We ran DD-PBE0 on a substitutional fluorine impurity (F_O) in low-density (5.24 g cm⁻³) amorphous InGaZnO4 (O site originally coordinated by Ga (1.91 Å), Zn (1.95 Å) and In (2.17 Å), EF at the CBM, referenced to ½F2 and ½O2) (remark: a learned potential made the glass; not checked against measurements; one site in one model) and found that its ΔEf (charge +1) is 0.02 eV and its ΔEf (charge -1) is -0.79 eV.